Calculated properties

Q: What does r2SCAN meta-GGA give for an O atom (neighbours Ga at 1.85 Å (which has 4 O), Zn at 1.89 Å (4 O), In at 2.10 Å (4 O); 3.13 Å from the defect) at an O vacancy (charge +1; the missing O was bonded to 1 In, 1 Ga and 1 Zn; nearest metals Ga at 1.6 Å, In at 2.0 Å, Zn at 2.4 Å, Zn at 3.2 Å and Zn at 3.3 Å) in a-InGaZnO (In:Ga:Zn = 1:1:2) (remark: not checked against measurements; a learned potential made the glass; this form is never the stable one in HSE06)?
A: The contact hyperfine parameter for O-17 is -41.6 MHz, the ¹⁷O hyperfine coupling A_xx (smallest-magnitude principal value) is -32.3 MHz, the ¹⁷O HFC tensor principal value of intermediate magnitude is -32.6 MHz and the ¹⁷O HFC tensor principal value of greatest magnitude is -60.0 MHz.

Q: What does ωB97M-V//ωB97X-D3(BJ) give for gaseous GaH2(NEt2) (name: (diethylamido)dihydridogallium) (remark: not checked against measurements)?
A: The adiabatic ionization potential is 7.70 eV.

Task: estimate the a mean-field microkinetic model on r2SCAN+rVV10//rev-vdW-DF2 (worse than guessing on published processes) result for TaSi2 thermal ALD with alternating TaF5 and SiH3CH3 pulses, TaF5 first, on Si-terminated TaSi2(10-12) (doses: 10 Pa for 2 s then 100 Pa for 10 s, with 5 s purges) (remark: this model missed its lab check; some by-products' volatility is assumed; saturation is unsure, as dense layers rebuild the surface; no growth of TaSi2, with solid SiC favoured; that may be false, as this functional puts deposition too far uphill; not yet steady).
Answer: net areal density of Si atoms added per cycle at 300 °C 0.041 atoms/nm² and net areal density of Ta atoms added per cycle at 300 °C 0.020 atoms/nm²

Task: estimate the PBEsol + harmonic transition-state theory on rescaled r2SCAN geometries and vibrations result for interstitial H (H_i) diffusion in tetragonal RuO2 in P4_2/mnm, no. 136 (without tunneling correction, parallel to [001] (fastest direction), H2 pressure of 1 bar, dilute-solution approximation, ignoring compound precipitation) (remark: not checked against measurements; run without spin, though r2SCAN would give the crystal moments).
Answer: log10 permeability in atoms/(m·s) at 100 °C 11.8, log10 permeability in atoms/(m·s) at 400 °C 15.2 and log10 permeability in atoms/(m·s) at 800 °C 16.9

Task: estimate the CCSD(T)//ωB97X-D3(BJ) result for the gas-phase ion-pair formation e⁻ + GaMe(SiMe3) → GaMe⁺ + SiMe3⁻ + e⁻ (remark: not checked against measurements).
Answer: minimum energy thermochemically required for the reaction at 0 K 8.18 eV

Task: estimate the r2SCAN+rVV10 result for the reaction Si-C + CH3OH → Si-OCH3 + H-C of one molecule with one Si-C bond in amorphous SiCN:H with a hydrogen content of 39 at.% (simulation cell Si36N22C28H54) (3 typical bonds, averaged) (remark: this method missed its lab check on reaction energies; the glass is a bond-switching model; many such bonds gave no path).
Answer: energy of reaction from the separated gas molecule and glass, negative when energetically favored 0.67 eV

Task: estimate the RPBE result for P substituting for Co at the coincidence interface of B20 CoSi(001) with Ti-terminated TiN(111) (one solute atom per 1.15 nm², matched at 6:15 surface cells, rotated by 0°, TiN strained by 1.5% and -2.4%) (remark: not checked against measurements; an idealized interface, with no sites tried inside the TiN; the interface was relaxed in a higher electronic state; the solute relaxes over 1 Å off that site).
Answer: impurity segregation energy at the most favourable site with respect to a substitutional lattice site in bulk CoSi (negative = exothermic) -3.04 eV

Task: estimate the r2SCAN meta-GGA result for an In atom (neighbours O at 2.11, 2.11, 2.22, 2.23 and 2.26 Å; nearest metal Ga at 2.95 Å; 2.41 Å from the defect) at an O vacancy (charge +1; the missing O was bonded to 2 In and 1 Ga; nearest metals Ga at 1.8 Å, In at 2.4 Å, In at 3.0 Å, Zn at 3.1 Å and In at 3.4 Å) in amorphous InGaZnO4 of low density (5.53 g/cm³) (remark: not checked against measurements; a learned potential made the glass; it may ionize in a larger cell; this method's Ga and In couplings were 30 to 70% too small in two measured radicals; the isotropic part lacks core polarization; this form is never the stable one in HSE06).
Answer: isotropic hyperfine constant A_iso of ¹¹⁵In 225 MHz, ¹¹⁵In hyperfine coupling tensor principal component (smallest in magnitude) 221 MHz, principal ¹¹⁵In hyperfine coupling constant of intermediate magnitude 221 MHz and largest-magnitude principal value of the ¹¹⁵In hyperfine tensor 234 MHz

Q: What does r2SCAN + T-matrix and Boltzmann transport give for Sn on Zn's site in zinc-blende ZnSe in F-43m (charge +2, no free-carrier scattering, 1e20 defects/cm³) (remark: this method missed its lab check on dopants that give free carriers; the defect's scattering is probably a little low; the change in the bonds probably reaches beyond the atoms calculated)?
A: The lattice thermal conductivity at 300 K with defect scattering from force-constant changes only is 15.2 W/(m·K).

Q: What does r2SCAN-D4/SMD//B3LYP-D4 give for the reaction in which HF2⁻, accompanied by NH4⁺, splits the Si–N bond of the silicon nitride model fragment Si(NHSiH3)2F-NHSiH3 in an aqueous medium (1 M pre-complexed etchant, +3 explicit H2O, associative route) (remark: this method missed its lab check)?
A: The relative Gibbs energy of the post-reaction complex (25 °C, separated reactants as zero) is -43.8 kJ/mol.

Task: estimate the PBEsol ΔSCF on r2SCAN+rVV10 geometries result for a C atom (in C3H9O3Si; bonded to 3 H and Si; one of 2 alike) of the adsorbed product of the step O-SiMe3* + O3 → O-SiMe2(CH2-OOOH)* (earlier: SiMe3(NMe2) binds at O-H and loses NMe2 as HNMe2) on α-cristobalite SiO2(101) with 4.9 single silanols per nm² (coverage 0.61 per nm²) (remark: not checked against measurements; the product may have lower forms).
Answer: C 1s binding energy shift vs. C bound to 3 H and Si in gas-phase DMATMS -0.06 eV

Q: What does r2SCAN meta-GGA give for an O atom (bonded to 1 In and 2 Ga; 3.56 Å from the defect) at an O vacancy (charge +2; the missing O was bonded to 2 In and 1 Ga; nearest metals In at 2.1 Å, In at 2.7 Å, Ga at 3.0 Å, Ga at 3.1 Å and Ga at 3.2 Å) in amorphous In-Ga oxide (In:Ga = 1:1) (remark: such values missed their lab check; a learned potential made the glass; includes a lasting rearrangement of the glass)?
A: The C_Q (e²qQ/h) of ¹⁷O is 5.17 MHz and the EFG asymmetry parameter η is 0.44.